{"compound": "C12Br8N4S2", "space_group": "#12", "system": "constrained to the C12Cl8N4S2 lattice", "method": "HSE06+D3(BJ)", "remark": "doubtful: the gap is so narrow that the bands may be crossed or inverted", "theoretical band gap [eV]": 0.04}
{"compound": "LiH2I", "space_group": "#11", "system": "(001)-plane biaxial strain: +0.75%", "method": "rev-vdW-DF2", "volume [Å³ per atom]": 20.2}
{"compound": "Zr2Sc4FeAs2", "space_group": "#38", "method": "PBEsol+DMFT", "largest lasting moment of a d shell in the paramagnet [μB]": 0.379, "largest instantaneous moment of a d shell [μB]": 1.815, "mass enhancement of the quasiparticles": 1.081}
{"compound": "BiAlO3", "space_group": "#160", "method": "HSE06+BSE", "reflectance at 589 nm [%]": 17.40, "refractive index at 589 nm": 2.432}